Computed values

| formula | space group | method | colour CIELAB (L*) | colour CIELAB (a*) | colour CIELAB (b*) | colour CIELAB (C*) |
|---|---|---|---|---|---|---|
| Sc2Mg3Ga3 | Pm | r2SCAN | 80 | 0.00 | 0.00 | 0.00 |
| cubic CuSb₂S₄ | Fd3̄m | r2SCAN | 70 | 2 | -6 | 6 |
| orthorhombic BaLa₅Ag₆ | Cmmm | r2SCAN | 77 | -7 | 10 | 12 |
| monoclinic Te | C2/m | r2SCAN+rVV10 | 97 | 0.00 | 0.00 | 0.00 |
| tetragonal Sc₂ZrPtO | P4/mmm | r2SCAN | 78 | -8 | 5 | 10 |
| ThOs2Si2 | I4/mmm | r2SCAN | 69 | -3 | -1 | 3 |
| tetragonal LaNiPdSbAs | P4/nmm | r2SCAN | 73 | -1 | 2 | 2 |
| YNiGa3Al | Cmcm | r2SCAN | 81 | 1 | 0.00 | 1 |
| triclinic Cu₄Au₃Zn₂ | P1̄ | r2SCAN | 88 | 4 | 20 | 20 |
| tetragonal La₂Pd₄AsP₃ | P4̄m2 | r2SCAN | 71 | -2 | 0.00 | 2 |
| orthorhombic CaAgZn | Ima2 | r2SCAN | 87 | -3 | 6 | 7 |
| monoclinic PtAg₄Au₃ | C2/m | r2SCAN | 83 | 2 | 9 | 9 |